HISS gives a Si dangling bond (backed by three O) with P in place of the Si near the interface of SiO2 on Si(001) (a-SiO2 side of interface 1, d = 3.1 Å) (remark: one site in one model; shallow levels aren't counted) a charge state of lowest formation energy over the whole Si band gap of 0.00 e.

HSE predicts that O interstitial near the interfaces of HfO2 on SiO2 on Si(001) (3.5 Å into the Si from interface 1, the upper (001) face of Si against SiO2, bonded to 2 Si at charge 0) (remark: one site in one model; shallow levels aren't counted) has a charge state of lowest formation energy over the whole Si band gap of 0.00 e.

HSE predicts that near-interface O vacancy in Si4O5N2/Si(001) (at a depth of 2.7 Å in amorphous Si4O5N2 from interface 2, 2-fold coordinated by Si) (remark: one site in one model; shallow levels aren't counted) has a charge state of lowest formation energy over the whole Si band gap of 0.00 e.

r²SCAN gives substitutional Sb on a threefold-coordinated Si site with three Si neighbors near the HfO2/Si(001) interface (distance from interface 2 0.7 Å, within Si, underside (001) face adjoining HfO2) (remark: one site in one model; shallow levels aren't counted) a charge state of lowest formation energy over the whole Si band gap of 0.00 e.

HSE predicts that near-interface V_O in a Hf0.5Zr0.5O2/SiO2/Si(001) heterostructure (0.8 Å into the amorphous SiO2 from interface 3, the second interface of SiO2 with Hf0.5Zr0.5O2, at a site bonded to 1 Hf + 1 Si + 1 Zr) (remark: one site in one model; shallow levels aren't counted; the defect moves or rebonds away from this site) has a charge state of lowest formation energy over the whole Si band gap of 0.00 e.